Computed values

According to GGA-PBEsol, a neutral arsenic-on-antimony antisite (As_Sb) in orthorhombic GaInAsSb (space group Pmm2) (32-atom supercell, referenced to the pure elements) has a formation energy E_f of -0.34 eV.
According to MACE-MPA-0 (machine-learned potential), a neutral Cu interstitial in Nb3Cl8 (space group P-3m1) (44-atom cell, Cl-rich) (remark: doubtful: it includes the strain energy of another functional's geometry) has a formation energy E_f of 1.76 eV.